First-principles data

We ran r²SCAN on the 12 O atoms (those within 4 Å of the defect) at an O vacancy (charge +2; the missing O was bonded to 2 Ga and 1 Zn; nearest metals Ga at 2.1 Å, Zn at 2.2 Å, Ga at 2.6 Å, Zn at 3.0 Å and In at 3.2 Å) in amorphous InGaZnO4 (remark: not checked against measurements; a learned potential made the glass; without the cell's charged background, about 0.2 eV higher per unit of positive charge) and found that its average O 1s XPS binding-energy shift (initial-state approximation, referenced to the same atoms without the defect) is 0.33 eV.